Calculated properties

RPBE//rev-vdW-DF2 gives Si2H6 adsorbed on the Si-terminated TaSi2(10-12) surface pre-covered by 6.5 I nm⁻² (A = 1.53 nm²) (remark: the search may have missed a lower arrangement of the layer; a rough estimate, and no saddle; the path's top lies elsewhere) a barrier to passage of the molecule through the surface layer, measured from the gas phase of 2.28 eV.
r²SCAN predicts that the recoil ejection of O from the surface of rearranged form of amorphous SiO2 with F (kick along the outward normal to the O atom, which has 2 O-Si bonds to the surface and lies 0.80 Å below the highest atom, 1.45 nm² cell at 0 K) (remark: a learned potential made the glass) has a mean length of its O-Si bonds to the surface (before the kick) of 1.61 Å, a net atomic charge from Bader analysis of the O atom about to be kicked of -1.61 e and a mean Bader charge on the bonded Si neighbors before the kick of 3.25 e.
PBE0-D3(BJ) gives the gas-phase reaction AsMe2Cl → AsMe2 + Cl an As-Cl bond distance to the departing ligand in the reactant complex of 2.203 angstrom, an overall Wiberg-Mayer bond order between the leaving ligand and the rest of the complex of 0.86, a relaxed force constant of the cleaved bond, before cleavage of 214 N/m, a q_Bader(leaving ligand) in the reactant of -0.53 e and an unrelaxed electronic dissociation energy of 346 kJ/mol.
harmonic transition-state theory on RPBE//rev-vdW-DF2 predicts that the reaction BHOH* → BH* + OH* on Ru(0001) has a 300 °C reverse rate constant per site at unit coverages, log10(k/s⁻¹) of 6.3.
TASK on r²SCAN+rVV10 geometries predicts that a shorted capacitor of polar (Pca21) ZrO2 (001) between Si-ended CoSi2(001) electrodes (8 cation planes thick, fluorite-type CoSi2 strained to fit the film, abrupt single-domain model, polarization counted from cubic fluorite) (remark: the same calculation in HSE06 missed its lab check) has an electron barrier height for polarization directed away from the interface of 1.69 eV, an electron barrier Φe at the interface with positive bound polarization charge of 1.71 eV, a hole Schottky barrier height with polarization pointing away from the interface of 3.39 eV and a hole injection barrier at the electrode to which the polarization points of 3.38 eV.
HSE06 (partly with r²SCAN force constants) + T-matrix predicts that a Br dopant on a C site in zinc-blende CSi (defect charge of +3) (remark: not checked against measurements; the defect's scattering is probably a little low; a weak resonance can come from the cell's size; from a small supercell, whose images affect the defect strongly) has a phonon frequency at the scattering resonance of 5.0 THz.
rev-vdW-DF2 gives SiHOCH3 adsorbed on Si-terminated ZrSi2(021) (axes c < a < b) a silicon–hydrogen bond length in the adsorbate of 1.50 angstrom.
r²SCAN on r²SCAN+rVV10 geometries predicts that an N atom (bonded to 2 C and Ti, and to Ga of the surface) of intact adsorbed Ti(NMe2)4 on amorphous InGaZnO4 surface with OH at an areal density of 6.9 nm⁻² (coverage = 0.86/nm2) (remark: one small patch, and a learned potential made the glass; the surface is metastable, as it has a lower form) has a N Bader charge (ground state) of -1.25 e, an atoms-in-molecules (AIM) charge on N with the core vacancy present and its charge counted of -1.20 e and a screening electrons gained by the adsorbate with the core hole (Bader count, which overstates charge transfer) of 0.23.
r²SCAN+rVV10 predicts that a slab model of the tetragonal ZrO2 (110) surface (P42/nmc, free-standing, 6 cation layers) (indices w.r.t. 3.6×3.6×5.2 Å cell, O swapped for 2 F on both sides, 1× per side per 26 Å²) (remark: not checked against measurements; it may have no barrier to the lower form; only metastable) has an effective coordination number CN_eff for cation plane 1, starting from the termination with the higher vacuum level of 6.1, an effective coordination number CN_eff for cation plane 2, starting from the termination with the higher vacuum level of 6.8, an effective coordination number CN_eff for cation plane 3, starting from the termination with the higher vacuum level of 6.6, an effective coordination number CN_eff for cation plane 4, starting from the termination with the higher vacuum level of 6.6, an effective coordination number CN_eff for cation plane 5, starting from the termination with the higher vacuum level of 6.9 and an effective coordination number CN_eff for cation plane 6, starting from the termination with the higher vacuum level of 6.1.
transition-state theory on r²SCAN+rVV10 gives the etch step HBr(g) → Br (on 1 Ga) + H (on 1 O) (HBr splitting its H-Br bond, starting over Ga and O) on fluorinated β-Ga2O3(010), with 2.9 terminal F and 8.7 bridging F per nm² (in-plane cell area of 1.37 nm²) (remark: not checked against measurements; the surface is metastable, as it has a lower form) a log₁₀ of the barrier-crossing rate (s⁻¹ per free site) from the gas phase at 600 °C and 1 Torr of 4.0, a base-10 logarithm of the first-order rate constant in s⁻¹ for reaction of the adsorbed reactant at 25 °C of 5.3, a base-10 logarithm of the first-order rate constant in s⁻¹ for reaction of the adsorbed reactant at 250 °C of 8.4 and a base-10 logarithm of the first-order rate constant in s⁻¹ for reaction of the adsorbed reactant at 600 °C of 10.1.
ωB97M-V/C-PCM//B3LYP-D4 predicts that aqueous-phase Si–O bond scission by HF + H3O⁺ in the SiO2 model cluster SiF3-OSi(OH)2F (with 3 extra waters treated explicitly, 1 mol L⁻¹ preassembled etchant, via an associative path other than the lowest path identified) (remark: this method missed its lab check) has an overall free-energy barrier ΔG‡ (25 °C, largest climb from the reactants or any earlier minimum) of 61.9 kJ/mol.
r²SCAN+rVV10//rev-vdW-DF2 gives P atom transfer from adsorbed PCH3 to the Al-terminated θ-CuAl2(001) surface, leaving CH3* (remark: the same calculation in rev-vdW-DF2 missed its lab check) an activation energy from the adsorbed reactant of 1.25 eV.